DFT results

DD-RSH-CAM predicts that sulfur replacing oxygen (S(O)) in bixbyite indium oxide (remark: a further charge may be stable) has a most positive thermodynamically stable charge state of 6 e and a lower limit of the stable charge states of 0.00 e. PBE0-D3(BJ)/SMD//B3LYP-D4 predicts that the aq. reaction producing Si(OH)(CH3)(SiH3)(OSiH3) + H2O from Si(OH)(CH3)(SiH3)2 + H2O2 (undissociated molecules at 1 mol/L in pure water, no explicit solvent) (remark: checked against only a few measurements) has a change in Gibbs energy on reaction at 25 °C of -507.0 kJ mol⁻¹. transition-state theory on optB88-vdW//r2SCAN+rVV10 predicts that trimethylaluminium adsorbed on a full inhibitor layer of (dimethylamino)trimethylsilane (bound by SiMe3(NMe2) → SiC5H14N* + ½ H2; 1.9 per nm²) on clean Ru(0001) surface (1.57 nm² cell) (remark: not checked against measurements; the inhibitors move aside, over an unknown barrier; with estimated vibrations) has an Arrhenius desorption activation energy of the intact molecule at 250 °C of 0.83 eV, a log10 of the rate coefficient for molecular desorption in s⁻¹ at 150 °C of 8.6, a log10 of the rate coefficient for molecular desorption in s⁻¹ at 250 °C of 10.5 and a log10 of the rate coefficient for molecular desorption in s⁻¹ at 350 °C of 11.8. scalar-relativistic r2SCAN gives the isolated neutral O–V diatomic system (lowest electronic state found, spin-unrestricted) a Nα − Nβ at R = 0.125 Å of 1, a Nα − Nβ at R = 0.15 Å of 1, a Nα − Nβ at R = 0.2 Å of 1, a Nα − Nβ at R = 0.25 Å of 1, a Nα − Nβ at R = 0.3 Å of 1 and a Nα − Nβ at R = 0.35 Å of 1. transition-state theory on r2SCAN+rVV10 gives one Xe atom in amorphous SiOC (9 at.% C, no H, modeled as Si42C10O64) (at one cell's bottleneck, in a ring of 10 Si, 1 C and 9 O atoms, centred 2 Å from the nearest atom of the undisturbed glass, closest contact Xe to O 2.75 Å) (remark: not checked against measurements; the glass is a bond-switching model; may hold only below about 10^3 Pa; uncertain by an order of magnitude or more; a real film may be far more permeable) a base-10 logarithm of the gas permeability of that cell in mol/(m·s·Pa) at 25 °C in the dilute limit of -49.4. transition-state theory on HSE06-D3(BJ)//r2SCAN+rVV10 gives PH3 adsorbed on bare Si(100), with buckled dimers (p(2×2)) (1.18 nm² cell, gas at 10 Pa) (remark: not checked against measurements) a log10(equilibrium coverage) of the molecularly adsorbed species at 250 °C, as a fraction of sites and with reactions neglected of 0.0. r2SCAN+rVV10 gives the reaction Si-O + HCl → Si-Cl + H-O of one molecule with one Si-O bond in low-k organosilicate glass (SiCOH) with a 2:3 CH3:Si ratio (Si27C18O45H54 supercell) (at one 1.62 Å bond picked as typical, with the attacked Si bonded to 3 O and 1 C, and the leaving O to 2 Si at an angle of 150° to the bond) (remark: not checked against measurements; the glass is a bond-switching model) a ΔE(free molecule + empty glass → pre-reaction complex) of -0.40 eV. optB88-vdW//rev-vdW-DF2 gives the loss of one I atom from adsorbed SiI(CH3)2 to the Cu(111) surface, leaving Si(CH3)2* and I* (remark: not checked against measurements; an adsorbate has partly split) a reaction energy with each species adsorbed separately of -0.08 eV. PBEsol ΔSCF on r2SCAN+rVV10 geometries predicts that a surface Zr atom (bonded to 6 O, and to O of the adsorbate; 1.1 Å below the adsorbate-free surface's top heavy atom; one of 2 alike) beside the adsorbed product of the step MoO2Cl2 → MoO2Cl* + Cl* on bare monoclinic ZrO2(-111) (coverage 0.75 per nm²) (remark: its lab check passed, but had no case like this; its calibration, in a metal, may not carry over; the product may have lower forms; less sure for a transition metal in a compound) has a BE(Zr 3d5/2) relative to E_vac of the surface prior to adsorption (single-line experimental calibration) of 186.33 eV. r2SCAN with semicore states gives a Ga atom (bonded to 4 O at 1.81 to 1.90 Å) in amorphous In-Ga-Zn oxide (In:Ga:Zn = 1:2:1) (defect-free, quenched sample 2) (remark: such values missed their lab check; a learned potential made the glass) a ⁷¹Ga quadrupole coupling constant (C_Q) of 18.6 MHz. PBEsol ΔSCF on HSE06 geometries predicts that an N atom (bonded to 3 Si at 1.74 to 1.76 Å; 5.9 Å from the defect's centre; 0.8 Å into the amorphous Si3N4 from the interface) at a Si vacancy with added 2 H (charge -1; spin moment 1 μB; 4.3 Å into the Si from the interface) in a stack of Si3N4 on Si(001) (remark: atoms' shifts narrowly missed their lab check; one small model of the interface) has an initial-state component of the N 1s binding-energy shift, referenced to the average peak position inside the pristine a-Si3N4 of -0.29 eV and a ΔBE(N 1s), final-state component, w.r.t. avg. BE inside defect-free a-Si3N4 of -0.16 eV. ωB97M-V without VV10//ωB97X-D3(BJ) predicts that gaseous GaMe(iBu) (name: isobutyl(methyl)gallium) has a dipole moment μ of 0.62 D. DD-r2SCAN gives gallium replacing hafnium neighboring a vacant oxygen site (Ga(Hf)–Va(O)) in monoclinic HfZrO4 (HZO) (#7) (an ordered alloy, in its lowest form at each charge) (remark: not checked against measurements) a charge-state -1 relaxation volume, Fermi level pinned to the valence band edge of 0.8 Å3, a relaxation volume ΔV_rel of the -1 charge state, Fermi energy at the conduction band edge of -1.4 Å3, a slope of defect formation energy vs. (001) biaxial tensile strain, charge state -1, Fermi level at VBM of 37 meV/% and a formation energy strain slope, uniaxial tension ∥ [100], q = -1, EF − E_VBM = 0 of 13 meV/%. r2SCAN+rVV10 predicts that the etch step (*O)SiF3 + CF4(g) → *OCF3 + SiF4(g) (CF4 breaking the last Si-O back bond; once the site has reacted with 2 HF) on OH-functionalized amorphous SiO2 at 4.1 OH/nm² (at the Si that starts bonded to F at 1.56, F at 1.57, F at 1.57 and O at 1.60 Å, whose 1.60 Å bond breaks, 1.45 nm² cell) (remark: one patch of a glass that a learned potential made; one site of one small amorphous model; the surface is metastable, as it has a lower form) has a change in zero-point energy from the adsorbed reactant to the transition state of -0.02 eV, a ZPE correction to the transition-state energy relative to the separated reactants of 0.00 eV, a zero-point contribution to the adsorption energy of the reactant of 0.02 eV and a ZPE contribution to the overall reaction energy (reactants and products both separated) of -0.02 eV. r2SCAN+rVV10 gives polar orthorhombic (Pca21) Hf0.5Zr0.5O2 with Ga on 6.25% of the cation sites and compensating vacancies on 1.56% of the O sites ((001) film at -2% biaxial strain, one quasi-random Hf15Zr15Ga2O63 cell) a mean BEC of Ga of 3.52 e, a mean BEC of Hf of 5.21 e, a mean BEC of Zr of 5.30 e and a mean BEC of O of -2.62 e. transition-state theory on rev-vdW-DF2//r2SCAN+rVV10 (no better than guessing on published processes) gives the initial uptake of MoO2Cl2 after the inhibitor ethanol (100 Pa; a layer with a one-molecule gap in each cell wherever it stays) on bare Mo(110) versus hydroxylated monoclinic ZrO2(-111), with 4.5 bridging OH per nm² (precursor at 10 Pa) (remark: this method missed its lab check on sticking probabilities; first steps on ideal surfaces, not a film's selectivity; this approach missed its lab check on selectivity; uptake on Mo(110) is rough) a log10(R_Mo(110)/R_ZrO2) for uptake at 250 °C of 0.0. r2SCAN with half a core hole predicts that the mean spectrum of 8 random O atoms in amorphous In-Ga-Zn-O (In:Ga:Zn = 2:1:1) (defect-free, quenched sample 2, 1 eV broadening, energy scale calibrated to ZnO's measured peak) (remark: not checked against measurements; a learned potential made the glass) has an O K-edge XANES peak height (absolute cross section, peak 1 of 2) of 0.86 Mb and an O K-edge XAS peak cross-section (peak 2 of 2) of 0.91 Mb. LAK ΔSCF on r2SCAN geometries gives a Zn atom (neighbours O at 2.00, 2.03 and 2.04 Å; H at 1.70 Å; nearest metal Zn at 3.08 Å; 1.7 Å from the defect) at an O vacancy holding two H (charge 0; as two H on metals; the missing O was bonded to 1 In and 3 Zn; nearest metals Zn at 1.9 Å, Zn at 2.1 Å, In at 2.1 Å, Zn at 2.8 Å and Zn at 3.3 Å) in amorphous In-Ga-Zn oxide (In:Ga:Zn = 3:1:1) (remark: not checked against measurements; a learned potential made the glass) a zinc 2p core-level binding energy minus its mean value in the film without defects of 0.27 eV. LDA gives polar orthorhombic (Pca21) HfO2 with Be on 3.12% of the cation sites and compensating vacancies on 1.56% of the O sites ((001) film at 0% biaxial strain, one quasi-random Hf31BeO63 cell, single domain, axis 1 the long one and 3 along the polarization as counted from fluorite) (remark: not checked against measurements) a piezoelectric modulus d33,f of a laterally clamped film along the surface normal of -4.83 pm/V. HSE06 gives a vacant oxygen site (Va(O)) in A-type lanthanum oxide (on the O site with 4 La neighbours at a mean 2.39 Å, net spin 1 μB at charge -1 and 2 μB at charge -2, in a metastable form at charge -1) (remark: one charge is never the lowest (negative U); the spin is unsure) a configuration-coordinate difference ΔQ between the q = -1 and q = -2 equilibrium geometries of 2.81 amu^½ Å and a maximum displacement of any atom between the q = -1 and q = -2 geometries of 0.19 angstrom. LAK with a full core hole on r2SCAN geometries gives an O atom (of a hydroxyl; neighbours Zn at 2.00 Å (which has 4 O), Zn at 2.12 Å (5 O), Zn at 2.19 Å (5 O); H at 0.990 Å; 0.99 Å from the defect) at interstitial H (charge +1; as a hydroxyl; nearest metals Zn at 2.4 Å, Zn at 2.5 Å, Zn at 2.6 Å, Zn at 2.8 Å and Zn at 2.9 Å) in amorphous In-Ga-Zn oxide (In:Ga:Zn = 1:3:6) (1 eV broadening, energy scale calibrated to ZnO's measured peak) (remark: not checked against measurements; a learned potential made the glass; includes a lasting rearrangement of the glass) an O K-edge XANES peak height (absolute cross section, peak 1 of 2) of 1.01 Mb and an O K-edge XAS peak cross-section (peak 2 of 2) of 1.61 Mb. B2GP-PLYP-D3(BJ)//ωB97X-D3(BJ) predicts that the gas-phase reaction e + PH2(CF3) → CF3⁺ + PH2 + 2e (remark: not checked against measurements) has a reaction threshold energy from thermochemistry at 0 K of 12.04 eV. PBEsol + Boltzmann transport with a constant mean free path gives tetragonal Cu4TlS3 (#123) (r2SCAN structure) (remark: the same calculation in r2SCAN missed its lab check; so anisotropic that a polycrystal's value can lie far from the mean) an apparent carrier conc. n_Hall at 295 K (from magnitude of avg. RH) of 0.952 ×10²² cm⁻³ and a ratio of Hall mobility to mean free path (in nm) at 295 K of 2.36 cm²/(V s). RPBE//rev-vdW-DF2 gives TiI3 adsorbed on N/Ti-terminated TiN(100) (remark: the same calculation in rev-vdW-DF2 missed its lab check on binding energies) an adsorption Gibbs free energy ΔG_ads(T, p) at T = 200 °C and p = 10 Pa, harmonic approximation of -0.40 eV, an adsorption Gibbs free energy ΔG_ads(T, p) at T = 300 °C and p = 10 Pa, harmonic approximation of -0.11 eV and an adsorption Gibbs free energy ΔG_ads(T, p) at T = 400 °C and p = 10 Pa, harmonic approximation of 0.18 eV. HSE06-D3(BJ)//r2SCAN+rVV10 gives (cyclopentadienyl)tris(dimethylamido)hafnium adsorbed on a full inhibitor layer of acetylacetone (enol) (bound by Hacac + NH2* → C5H7O2* + NH3; 3.4 per nm²) on amorphous Si3N4 with 4.3 NH2 and 4.3 NH per nm² (1.16 nm² cell) (remark: not checked against measurements; one patch of a glass that a learned potential made; the slab has a lower form) a molecular adsorption energy, E(surface + molecule) − E(surface) − E(molecule) of -0.61 eV. one-shot HSE06 on r2SCAN+rVV10 orbitals and geometries gives a freestanding HfO2 membrane with (001) faces and 6 cation layers, derived from the polar oIII polymorph (Pca2_1) (polar axis c, 1×2 cell, with 2 × (OH⁻ added on the positive face and H⁺ added on the negative face), doped with 1 Ca for Hf and 1 O vacancy per 52 Å² cell, dopants in the middle layers) (remark: not checked against measurements) a solution energy (taking up rock-salt CaO and giving off monoclinic HfO2) of -0.286 eV per Ca. B3LYP-D4/C-PCM predicts that the transition state in the aqueous cleavage of the Si-H bond of SiH2(GeH3)-H (a cluster model of SiGe) by water (3 further explicit waters, in pure water, direct path with no adduct; at this point: Si-O forms, Si-H breaks and 4 H transfers) has an internuclear distance of the scissile Si–H bond to the leaving group of 1.656 angstrom, a magnitude of the imaginary frequency ν‡ of 402 cm⁻¹, a r(Si–O, forming) of 1.816 angstrom and an attack angle relative to the bond to the leaving group of 173 deg. harmonic transition-state theory on rev-vdW-DF2 gives the reaction Ir(Me-amd)* → Ir* + Me-amd* on Si-terminated IrSi(011) (axes b < a < c) (Me-amd: N,N'-dimethylacetamidinate) (remark: this method missed its lab check on barriers) a log10 k_fwd (s⁻¹) at 200 °C of 3.3, a log10 k_fwd (s⁻¹) at 300 °C of 4.9, a log10 k_fwd (s⁻¹) at 400 °C of 6.1 and a log10(k_rev/s⁻¹) at 300 °C, per site at unit coverages of 8.1. RPBE//rev-vdW-DF2 predicts that the reaction cyclo[CH(CH2CH3)CH2CH2CH2CH2CH2]* → cyclo[C(CH2CH3)CH2CH2CH2CH2CH2]* + H* on Mo(110) (remark: not checked against measurements) has a reaction energy with each species adsorbed separately of 0.34 eV. HSE06 on r2SCAN geometries predicts that a Ga atom (bonded to 4 O; 3.98 Å from the defect) at an O vacancy (charge 0; the missing O was bonded to 1 Ga and 2 Zn; nearest metals Ga at 1.5 Å, Zn at 1.6 Å, Zn at 2.0 Å, Ga at 3.1 Å and Zn at 3.6 Å) in a-Ga-Zn-O (cation ratio Ga:Zn = 1:2) (remark: such values missed their lab check; a learned potential made the glass; the sign means little, as η is near 1) has a ⁷¹Ga quadrupole coupling constant (C_Q) of -20.8 MHz. r2SCAN on HSE06 geometries gives lanthanum replacing hafnium neighboring a vacant oxygen site (La(Hf)–Va(O)) in monoclinic hafnium oxide (charge +2, spin 1/2, on the O site with 3 Hf at a mean 2.08 Å, about C1 symmetry, nucleus: O with 2 Hf at 1.98 to 2.17 Å and 1 La at 2.40 Å, 2.39 Å from the atom with the most spin) (remark: in a test radical the isotropic part was over 25% off the all-electron value) a ¹⁷O Fermi contact term of -49.5 MHz and an electron–nuclear dipolar coupling constant T for ¹⁷O (A∥ = A_iso + 2T) of -40.9 MHz. RPBE//r2SCAN+rVV10 gives the reaction Cl* + H* → HCl(g) (recombinative desorption) at the two atoms of one dimer (Si-Cl and Si-H) on otherwise clean 1 ML Si/Ge(001)-(2×1) (2.56 nm² cell) (remark: not checked against measurements) a reaction energy ΔEr to the isolated products of 2.32 eV, a reaction energy, final state = products on the surface before desorption of 2.30 eV and a desorption energy of the gaseous product of 0.02 eV.